Calculated properties

Crystal, Space group, Method, Spectral extent of optical hyperbolicity [eV], Average interband ε₂ between 800 and 2500 nm
Ag2In6Sn, C2/m, r2SCAN, 0.00, 72